Computed values

[rev-vdW-DF2] N-terminated (10-11) surface of epsilon-phase TaN containing one Rh-on-Ta point defect at a depth of 3.7 Å (remark: metastable, as a structure with a displaced host atom lies lower): z(Rh) − z(top atoms of clean surface) = -3.76 Å, distance of Rh from the ideal lattice position = 0.67 Å, minimum Rh–N interatomic distance = 2.08 Å, minimum Rh–Ta interatomic distance = 2.63 Å, Bader charge on Rh = 0.38 e, maximum displacement of the host atoms = 0.11 Å
[rev-vdW-DF2] Al3Sc(111) slab with one Rh atom substituted at the Al site 2.5 Å below its Al/Sc-terminated surface: z(Rh) − z(top atoms of clean surface) = -2.53 Å, distance of Rh from the ideal lattice position = 0.09 Å, minimum Rh–Al interatomic distance = 2.78 Å, minimum Rh–Sc interatomic distance = 2.86 Å, Bader charge on Rh = -2.01 e, maximum displacement of the host atoms = 0.16 Å
[rev-vdW-DF2] TiN(100) with Rh in place of one Ti atom 0.2 Å below the surface: z(Rh) − z(top atoms of clean surface) = 0.08 Å, distance of Rh from the ideal lattice position = 0.25 Å, minimum Rh–N interatomic distance = 2.17 Å, minimum Rh–Ti interatomic distance = 2.98 Å, Bader charge on Rh = 0.51 e, maximum displacement of the host atoms = 0.19 Å
[rev-vdW-DF2] substitutional Rh at the Ta site 4.2 Å below the Si-terminated TaSi2(10-12) surface: z(Rh) − z(top atoms of clean surface) = -4.20 Å, distance of Rh from the ideal lattice position = 0.09 Å, minimum Rh–Si interatomic distance = 2.56 Å, Bader charge on Rh = -0.67 e, maximum displacement of the host atoms = 0.14 Å